| formula | space group | case | theory | mean atomic volume [Å3/atom] |
|---|---|---|---|---|
| rhombohedral CuAlSn$_2$O$_6$ | R3, no. 146 | under 8 GPa | PBEsol | 10.4 |
| LaZnSi3 | I-4m2 | - | HSE06 | 19.0 |
| orthorhombic TaW$_5$ | Cmmm, no. 65 | -2.4% [001] uniaxial strain | HSE06 | 16.0 |
| ilmenite-type zinc metatitanate | - | +2.25% [0001] uniaxial strain | PBEsol | 10.3 |